{"formula": "H-doped Σ7 (111) twist grain boundary in fcc Cu", "case": "solute coverage of 0.86 nm⁻²", "xc": "r2SCAN meta-GGA", "remark": "this method missed its lab check", "ΔE_seg of the lowest-energy segregation site vs. the most stable bulk Cu site (negative = favourable) [eV]": -0.16}